Simulation summary

[DFT (r2SCAN)] monoclinic Sr3Ni2Ge4 (No. 12): CIE 1976 lightness = 71, CIELAB a* = 5, CIELAB b* (+ yellow, − blue) = 6, chroma in the CIE L*a*b* colour space = 7
[DFT (r2SCAN)] hexagonal Zr4SiC2Sb (No. 187): real part of the dielectric function at 633 nm = 0.16, Im(ε) at 633 nm = 16
[r²SCAN+U] CoCrTeO6 (P-31c): μ0M = 0.12 T, P(EF) = -100 %
[r²SCAN+rVV10] tetragonal FrRb2TaTe4 (No. 121): electron effective mass mn* (density of states) = 1.0 m_0, Nc at room temperature = 2.5e+19 per cm³, ΔE to next CB = 0.00 eV, valence-band hole effective mass = 1.1 m_0, DOS effective mass m*_DOS (holes) = 0.97 m_0, VB effective density of states at room temperature = 2.4e+19 per cm³